First-principles data

Hf4C2AsS [P-6m2], +0.5% uniaxial strain along [0001]
functional: DFT (PBEsol)
density of states within about 0.2 eV of the Fermi level: 0.324 states/eV per atom
energy relative to the unstrained cell: 0.291 meV/atom
uniaxial stress, positive in tension: 1.192 GPa

Br1 P1 Pb1 Sr1 [Pmm2]
functional: HSE06 hybrid DFT
theoretical smallest direct gap: 1.756 eV
median energy of the optical transitions: 4.482 eV

Ca2 Fe3 O8 Sc1 [Cm]
functional: r2SCAN meta-GGA
net magnetic moment: 1.07 μB/atom

Mg3P2O8 [Cmce], -2% biaxial strain in the (001) plane
functional: HSE06 hybrid DFT
theoretical band gap: 7.29 eV

Mo1 Nb2 S8 Ta1 [Pmm2], at 1.5 gigapascals
functional: GFN1-xTB (tight binding)
remark: doubtful: this method may have relaxed the cell to another structure than the given one
volume: 16.3 Å³/atom

Fe5 Sc4 Zr1 [P4/mmm], at 6 gigapascals
functional: HSEsol
remark: doubtful
density of states within about 0.2 eV of the Fermi level: 0.638 states/eV per atom
spin polarisation near the Fermi level: -30.31 %
largest spin moment on one atom: 2.876 μB

Ti4CuNi [P4/mmm]
functional: MACE-MPA-0 (machine-learned potential)
remark: without LO-TO splitting
highest zone-center phonon frequency: 297 cm-1

Ir1 Mn1 O4 [P2/m]
functional: r²SCAN+rVV10
remark: doubtful
shortest distance from Mn to its first shell of neighbours: 1.907 Å
longest distance from Mn to its first shell of neighbours: 1.939 Å

Cd2Ga2O5 [R3m], +1.8% shear strain between [0001] and [11-20]
functional: BEEF-vdW
energy relative to the unstrained cell: 0.292 meV/atom
shear stress: 0.394 GPa

B1 Fe3 [Pnma], -1% (010) biaxial strain
functional: r2SCAN meta-GGA
density of states within about 0.4 eV of the Fermi level: 0.459 states/eV per atom
spin polarisation near the Fermi level: -37.36 %
largest spin moment on one atom: 2.695 μB

Al4 Co1 La2 Ru3 [P-4m2], keeping the La2Ru3CoGa4 lattice
functional: optB88-vdW
theoretical band gap: 0.00 eV

ZrIrSi [Pnma]
functional: PET-MAD-S 1.6 (machine-learned potential)
shear modulus (Hill average): 88.11 GPa
Young's modulus (Hill average): 225.1 GPa
Poisson's ratio (Hill average): 0.277
longitudinal speed of sound in a polycrystal: 5.164 km/s
transverse speed of sound in a polycrystal: 2.866 km/s
elastic Debye temperature: 376.6 K